Calculated properties

| formula | symmetry | method | enthalpy of formation [eV/atom] |
|---|---|---|---|
| W₅Ru₃ | Cmmm, no. 65 | SCAN | 0.1 |
| Fe₃RuCu₂Al₆ | I4mm, no. 107 | r2SCAN meta-GGA | -0.3 |
| CaAu₂In | P4/mmm, no. 123 | DFT (PBEsol) | -0.5 |
| InAl₂GaSb₄ | I4̄, no. 82 | mBEEF | -0.2 |
| Ga₅AlP₂Sb₄ | P3m1, no. 156 | HSE06 hybrid DFT | -0.3 |
| PdPt₃S₄ | C2/m, no. 12 | r2SCAN meta-GGA | -0.2 |
| CoPt4Ni | P4/mmm | MACE-MPA-0 (machine-learned potential) | -0.1 |
| Ca₆Se₄S | C2, no. 5 | HSE06 hybrid DFT | -2.0 |
| Cs₂SrF₄ | I4/mmm, no. 139 | PET-MAD-S 1.6 (machine-learned potential) | -3.5 |
| BeMgZn₂S₄ | P4̄2m, no. 111 | DFT (PBEsol) | -1.0 |
| NaLi₂AsBr₆ | R3̄, no. 148 | MS1 | -1.2 |
| rhombohedral perovskite LaCuO₃ | - | SevenNet-l3i5 (machine-learned potential) | -2.0 |